Calculations on the etch step (*N)2(*NH)Si(SH) + HF(g) + H2O(g) → (*N)2SiF(SH) + *NH2 + H2O(g) (HF breaking the Si-N back bond (to *NH), with H2O as the proton's relay) on (0001)-oriented β-Si₃N₄ covered by NH₂ and NH species at respective areal densities of 6.0 and 6.0 per nm² (supercell cross-section 1.50 nm²) with HSE06-D3(BJ)//r2SCAN+rVV10 (remark: not checked against measurements; a proton is already shared or passed in the adsorbed state) yield a co-adsorption energy of the two reactant molecules (negative if bound) of -1.26 eV. Calculations on the etch step (*Si)2(*SiH)Si(NH2) + HF(g) + H2O(g) → (*Si)(*SiH)SiF(NH2) + *SiH + H2O(g) (HF breaking the Si-Si back bond, with H2O as the proton's relay) on (100) face of silicon in the 2×1 reconstruction, with each dimer passivated by one NH₂ and one H and NH₂ confined to one side of the row (supercell cross-section 1.18 nm²) with r2SCAN+rVV10 (remark: not checked against measurements) yield a co-adsorption energy of the two reactant molecules (negative if bound) of -1.44 eV. With RPBE//r2SCAN+rVV10, we obtain for the etch step (*Ge)SiHF2 + HF(g) + H2O(g) → *GeH + H2O(g) + SiHF3(g) (HF breaking the last Si-Ge back bond, with H2O as the proton's relay) on Ge(111), with one H on each top Ge atom (1.25 nm² cell) (remark: not checked against measurements) a co-adsorption energy of the two reactant molecules (negative if bound) of -0.12 eV. With r2SCAN+rVV10, we obtain for the etch step *Ga + *NH2 + HF(g) + NH3(g) → *Ga-F + NH3(g) + NH3(g) (HF turning NH2 into NH3, with NH3 as the proton's relay) on GaN(0001) with three NH₂ and one NH₃ per four top-layer Ga atoms, one on each (1.05 nm^2 surface supercell) (remark: not checked against measurements; the polar slab has an unscreened field) a co-adsorption energy of both molecules before reaction (negative if bound) of -1.13 eV, an energy of the separated products relative to the separated reactants of -1.29 eV, a lowest reaction energy found among the sites, separated reactants to separated products of -1.29 eV and a reaction energy with products still adsorbed, relative to the separated reactants of -0.59 eV. With r2SCAN+rVV10, we obtain for the etch step (*NH)2(*O)SiF + HF(g) + H2O(g) → (*NH)(*O)SiF2 + *NH2 + H2O(g) (HF breaking the Si-N back bond, with H2O as the proton's relay) on a-Si₂N₂O (1.7 NH₂ nm⁻², 3.4 OH nm⁻², 3.4 NH nm⁻²) (Si site with initial bond lengths Si–F 1.59 Å, Si–O 1.64 Å, Si–N 1.69 and 1.71 Å, 1.71 Å bond cleaved, 1.18 nm² cell) (remark: not checked against measurements; a proton is already shared or passed in the adsorbed state; one patch of a glass that a learned potential made; one site of one small amorphous model; the surface is metastable, as it has a lower form) a co-adsorption energy of the two reactant molecules (negative if bound) of -1.68 eV.